Calculated properties

compound, space group, case, method, DOS within ~0.4 eV of E_F [states/eV per atom]
Sr2Ni4SnAs3, P-4m2, "Bi substituting for Sn, 1 in 4", HSE12s, 0.423